When CdZn2STeSe (Cm) is calculated with r2SCANh (remark: doubtful: it includes the strain energy of another functional's geometry), the mixing enthalpy with respect to P3m1 CdZn₂STe₂ and P3m1 CdZn₂SSe₂ is 7.180 meV/atom.